## Ca-Ge co-doped wurtzite AlN with 25% Ca and 25% Ge on the cation sites, unstressed single-domain crystal, disorder represented by a single Al24Ca12Ge12N48 quasirandom cell
LDA results
remark: not checked against measurements
elastic constant C11: 256 GPa
elastic constant C12: 124 GPa
elastic constant C13: 108 GPa
elastic constant C33: 244 GPa
elastic constant C44: 77 GPa

## F on O's site in amorphous In-Ga oxide (In:Ga = 1:1), at an O site originally bonded to Ga at 1.88 Å, Ga at 1.93 Å, In at 2.17 Å
HSE06 (relaxed in HSE06) results
remark: a learned potential made the glass; not checked against measurements; one site in one model; includes a lasting rearrangement of the glass
transition level below conduction band (+1/-1): -1.09 eV